Computed values

Formula & Symmetry & Theory & E_form [eV/atom] \\
\hline
Bi₂MgS₄ & Pnma & DFT (r2SCAN) & -0.74 \\
KTh₂O₂Te₂Cl & P4/nmm & r2SCAN+rVV10 & -2.73 \\